First-principles data

When the gas-phase dissociative ionization e⁻ + SiF2(OSiMe3) → SiF(OSiMe3) + F⁺ + 2 e⁻ is calculated with PBE0-D3(BJ)//ωB97X-D3(BJ) (remark: not checked against measurements), the thermochemical threshold at 0 K is 22.02 eV. We ran CCSD(T)//ωB97X-D3(BJ) on the gas-phase DEA reaction BHBr2 + e⁻ → BBr2⁻ + H (remark: not checked against measurements) and found that its thermochemical threshold at 0 K is 2.68 eV. When the gas-phase dissociative ionization e⁻ + SiMe3(CH2Ph) → SiMe3⁺ + CH2Ph + 2 e⁻ is calculated with PBE0-D3(BJ)//ωB97X-D3(BJ) (remark: not checked against measurements), the thermochemical threshold at 0 K is 9.51 eV. We ran PBE0-D3(BJ)//ωB97X-D3(BJ) on the gas-phase dissociative electron attachment e⁻ + BBr → B + Br⁻ (remark: not checked against measurements) and found that its thermochemical threshold at 0 K is 1.15 eV. We ran r2SCAN-D4//ωB97X-D3(BJ) on the gas-phase dissociative electron attachment e⁻ + InMe2(NHtBu) → InMe(NHtBu)⁻ + CH3 (remark: not checked against measurements) and found that its thermochemical threshold at 0 K is 0.91 eV. We ran r2SCAN-D4//ωB97X-D3(BJ) on the gas-phase dissociative electron attachment e⁻ + SnMe2(vinyl) → SnMe2 + C2H3⁻ (remark: not checked against measurements) and found that its thermochemical threshold at 0 K is 1.50 eV. When the gas-phase ion-pair formation e⁻ + BH2(tBu) → BH(tBu)⁺ (rearranged) + H⁻ + e⁻ is calculated with B2GP-PLYP-D3(BJ)//ωB97X-D3(BJ) (remark: not checked against measurements), the thermochemical threshold at 0 K is 9.69 eV. When the gas-phase dissociative electron attachment e⁻ + Hguan → CH3CHNC(N(CH3)2)NHCH(CH3)2 + CH3⁻ (parent molecule: N,N'-diisopropyl-N'',N''-dimethylguanidine) is calculated with B2GP-PLYP-D3(BJ)//ωB97X-D3(BJ) (remark: not checked against measurements), the thermochemical threshold at 0 K is 3.24 eV. We ran ωB97M-V//ωB97X-D3(BJ) on the gas-phase dissociative electron attachment e⁻ + SiEt4 → SiEt3 + C2H5⁻ (remark: not checked against measurements) and found that its thermochemical threshold at 0 K is 4.09 eV. When dissociative ionization of gaseous MgCl(NCO) into Mg(NCO) + Cl⁺ + 2 e⁻ by electron impact is calculated with r2SCAN-D4//ωB97X-D3(BJ) (remark: not checked against measurements), the thermochemical threshold at 0 K is 17.72 eV. We ran B2GP-PLYP-D3(BJ)//ωB97X-D3(BJ) on the gas-phase dissociative ionization e⁻ + MePO3H2 → CH3PO2OH + H⁺ + 2 e⁻ (parent molecule: methylphosphonic acid) (remark: not checked against measurements) and found that its thermochemical threshold at 0 K is 18.36 eV. When the gas-phase ion-pair formation e⁻ + MoO2Cl → MoOCl⁺ + O⁻ + e⁻ is calculated with PBE0-D3(BJ)//ωB97X-D3(BJ) (remark: not checked against measurements), the thermochemical threshold at 0 K is 12.98 eV. When the gas-phase ion-pair formation e⁻ + MoCp2Me2 → MoCp2Me⁺ + CH3⁻ + e⁻ is calculated with B2GP-PLYP-D3(BJ)//ωB97X-D3(BJ) (remark: not checked against measurements; a ground state's spin is unsure), the thermochemical threshold at 0 K is 7.92 eV. When the gas-phase dissociative electron attachment e⁻ + MoCp(CO)(NO) → MoCp(NO)⁻ + CO is calculated with r2SCAN-D4//ωB97X-D3(BJ) (remark: not checked against measurements; the double hybrid and the other functionals disagree), the thermochemical threshold at 0 K is 1.00 eV. When the gas-phase dissociative ionization e⁻ + GeClBr3 → GeBr3⁺ + Cl + 2 e⁻ is calculated with ωB97M-V//ωB97X-D3(BJ) (remark: not checked against measurements), the thermochemical threshold at 0 K is 11.77 eV. We ran r2SCAN-D4//ωB97X-D3(BJ) on the gas-phase DEA reaction SiHClBrI + e⁻ → SiHClI⁻ + Br (remark: not checked against measurements) and found that its thermochemical threshold at 0 K is 1.38 eV. When dissociative electron attachment to gas-phase MnBr2 yielding Br⁻ and MnBr is calculated with ωB97M-V//ωB97X-D3(BJ) (remark: not checked against measurements), the thermochemical threshold at 0 K is 0.71 eV. When the gas-phase dissociative ionization e⁻ + MoCpCl(CO)2 → MoCp(CO)2 + Cl⁺ + 2 e⁻ is calculated with r2SCAN-D4//ωB97X-D3(BJ) (remark: not checked against measurements; a ground state's spin is unsure), the thermochemical threshold at 0 K is 17.02 eV. We ran PBE0-D3(BJ)//ωB97X-D3(BJ) on the gas-phase electron–TaHCl3 collision process yielding the TaHCl2⁺ fragment ion, a neutral Cl atom and 2 free electrons (remark: not checked against measurements) and found that its thermochemical threshold at 0 K is 12.39 eV. We ran B2GP-PLYP-D3(BJ)//ωB97X-D3(BJ) on the gas-phase dissociative electron attachment e⁻ + n-C6H14 → CH3CHCH2CH2CH2CH3 + H⁻ (parent molecule: hexane) (remark: not checked against measurements) and found that its thermochemical threshold at 0 K is 3.57 eV. We ran PBE0-D3(BJ)//ωB97X-D3(BJ) on the reaction Au(NH3)(g) + e⁻ → Au⁻(g) + NH3⁺(g) + e⁻ (remark: not checked against measurements) and found that its thermochemical threshold at 0 K is 8.50 eV. We ran r2SCAN-D4//ωB97X-D3(BJ) on the gas-phase dissociative electron attachment e⁻ + RuOCl4 → RuOCl3 + Cl⁻ (remark: not checked against measurements) and found that its thermochemical threshold at 0 K is -1.83 eV. We ran ωB97M-V//ωB97X-D3(BJ) on the EI fragmentation Zn(NH2)2 + e⁻ → [NH2]⁺ + Zn(NH2) + 2e⁻ (gas phase) (remark: not checked against measurements) and found that its thermochemical threshold at 0 K is 14.76 eV. We ran CCSD(T)//ωB97X-D3(BJ) on dissociative electron attachment to gas-phase PI yielding I⁻ and P (remark: not checked against measurements) and found that its thermochemical threshold at 0 K is -0.93 eV.